First-principles data

| formula | symmetry | case | measured | theory | result |
|---|---|---|---|---|---|
| TiNiSi3 | Cmmm, No. 65 | - | - | GGA-PBE | lattice constant a 3.843 Å; lattice constant b 20.25 Å; c-axis length 3.690 Å |
| MgO | Fm-3m | - | band gap = 7.8 eV (rock-salt, approximate) | GGA-PBE | computed lowest direct bandgap 5.099 eV |
| HfZn2 | Fd-3m, No. 227 | on the lattice of HfW2 | - | GGA-PBEsol | mean nearest-neighbor separation 2.820 Å; mean Zn-site bond distance (CN = 6) 2.667 Å |
| Tl2SnPbI6 | P4/m | - | - | PET-OMAD-S (machine-learned potential) | atomic volume 42.8 A^3/atom |